Relaxed structures from a DFT study of an ordered monolayer of the thiol C11H24S (R-SH → RS* + H*, R = undecyl, H* on a surface anion) on bare rutile TiO2(110)

They can include metastable forms, forms that only their symmetry keeps from distorting, and reference structures, such as a clean host or a free molecule. Many lattices were held, and may come from another functional. Learned potentials proposed many of the starting structures, and made any amorphous part.

A slab (11 C, 28 H, 26 O, 1 S and 12 Ti atoms), relaxed in rev-vdW-DF2 with the first 18 atoms held:
78
Lattice="-6.2106 3.4867 0 -4.7614 -3.4867 0 0 0 48" pbc="T T F"
H -10.278 0.504 1
H -7.898 2.247 1
H -7.152 -0.232 1.433
H -4.771 1.511 1.433
O -8.488 1.582 1.391
O -6.107 3.325 1.391
O -6.676 -0.872 2.001
O -4.296 0.872 2.001
Ti -2.381 -1.743 3.27
O -4.321 -1.591 3.27
O -9.032 -0.152 3.27
Ti -5.486 0 3.27
Ti 0 0 3.27
O -1.94 0.152 3.27
O -6.651 1.591 3.27
Ti -3.105 1.743 3.27
O -6.676 -0.872 4.538
O -4.296 0.872 4.538
O -10.939 -0.013 5.306
O -8.561 1.727 5.313
O -2.333 0.706 6.55
Ti -9.733 0.876 6.472
O -4.721 -1.042 6.552
Ti -6.654 -0.871 6.57
O -8.595 -0.727 6.589
O -6.225 1.008 6.586
Ti -7.293 2.671 6.601
Ti -4.263 0.854 6.692
O -2.38 -1.727 7.856
O -6.199 3.473 7.888
O -6.641 -0.92 8.565
O -4.257 0.818 8.572
Ti -8.57 1.74 9.641
Ti -7.783 -1.757 9.948
O -8.984 -0.134 9.928
Ti -5.523 -0.062 9.925
O -6.671 1.56 9.928
O -4.264 -1.617 10.02
Ti -10.909 -0.021 10.003
O -1.938 0.094 10.016
O -6.66 -0.888 11.105
O -4.338 0.925 11.184
H -4.872 1.566 11.783
H -3.245 -0.945 12.339
S -6.062 3.086 12.377
H -8.533 0.312 12.752
C -9.505 0.554 13.22
C -3.526 -1.425 13.292
H -4.603 -1.212 13.422
H -2.425 1.112 13.437
H -9.484 0.126 14.238
H -1.667 -1.112 14.352
C -2.72 -0.788 14.427
C -2.77 0.741 14.421
H -3.821 1.078 14.53
H -6.437 -0.182 14.595
H -5.62 -2.445 15.38
H -3.094 -1.17 15.398
C -6.671 -2.127 15.524
C -6.738 -0.601 15.577
H -7.79 -0.288 15.728
H -5.675 1.965 15.766
H -4.819 -0.279 16.534
H -2.215 0.946 16.506
C -5.876 0.015 16.681
C -5.975 1.54 16.746
H -9.717 0.625 16.93
H -7.032 1.833 16.888
H -6.175 -0.413 17.659
H -4.063 1.883 17.707
C -10.002 0.203 17.913
C -5.125 2.166 17.852
H -4.851 -3.006 18.063
H -5.422 1.737 18.829
H -8.078 0.588 18.869
H -3.025 -1.553 19.01
C -9.144 0.835 19.008
H -9.442 0.471 20.004

A slab (11 C, 28 H, 26 O, 1 S and 12 Ti atoms), relaxed in rev-vdW-DF2 with the first 18 atoms held:
78
Lattice="4.7614 3.4867 0 -3.8299 5.23 0 0 0 48" pbc="T T F"
H -3.136 5.734 1
H -0.756 7.477 1
H -0.01 4.998 1.433
H 2.371 6.741 1.433
O -1.346 6.812 1.391
O 1.035 8.555 1.391
O -1.915 2.615 2.001
O 0.466 4.358 2.001
Ti 0 0 3.27
Ti 2.381 1.743 3.27
O 0.441 1.895 3.27
Ti -0.725 3.487 3.27
O 2.821 3.639 3.27
O -1.89 5.078 3.27
Ti 1.656 5.23 3.27
O 0.491 6.821 3.27
O -1.915 2.615 4.538
O 0.466 4.358 4.538
O -3.8 5.208 5.315
O -1.424 6.949 5.304
O 0.047 2.447 6.544
O 2.433 4.193 6.543
Ti -2.626 6.07 6.483
Ti -1.893 2.592 6.561
O -1.459 4.495 6.589
O 0.935 6.247 6.584
Ti -0.308 7.768 6.59
Ti 0.489 4.334 6.692
O 0 0.021 7.86
O -1.42 6.971 7.879
O -1.863 2.567 8.557
O 0.517 4.312 8.574
Ti -3.802 5.224 9.647
Ti -0.733 3.416 9.95
O -1.908 5.055 9.941
Ti 1.737 5.249 9.912
O 0.553 6.842 9.897
O 0.468 1.857 10.003
O 2.874 3.604 10.042
Ti -1.407 6.948 10.001
O -1.908 2.621 11.095
O 0.448 4.41 11.184
H -0.04 5.075 11.795
H 0.652 8.15 12.299
S -1.235 6.61 12.383
H 2.352 4.281 12.767
C -0.101 7.877 13.064
H -0.126 1.762 13.309
C 2.978 3.873 13.575
H -2.129 3.164 13.725
H 0.456 7.388 13.88
C -0.843 1.473 14.1
H 2.288 3.554 14.376
H 0.035 4.135 14.474
C -1.594 2.713 14.582
H -0.236 1.067 14.932
H -2.004 5.449 15.029
C -0.683 3.757 15.227
H 2.395 5.894 15.315
C -1.447 4.932 15.833
H 0.251 6.273 15.869
H -0.078 3.272 16.016
H 1.967 2.386 16.199
H -2.205 4.545 16.543
C -0.555 5.944 16.554
H 4.184 3.307 16.992
C 2.51 1.937 17.053
H 2.08 4.646 17.201
H -0.049 5.451 17.405
C 3.385 3.011 17.699
H 1.732 1.614 17.772
H -0.543 2.212 18.023
C 2.588 4.254 18.1
H 0.071 7.822 18.586
C -1.326 1.875 18.722
H 1.782 3.96 18.799
H -1.938 2.753 18.985
H -0.824 1.528 19.641
